First-principles data

| Compound | Symmetry | System | Theory | Result |
|---|---|---|---|---|
| tetragonal CuGeO2 | No. 129 | 2.5 GPa | DFT (PBE) | volumetric strain -3.384 % |
| PbCdSSe | Pmm2 | - | PET-OMat-S (machine-learned potential) | G_VRH 15.00 GPa; Hill-averaged Young's modulus 38.26 GPa |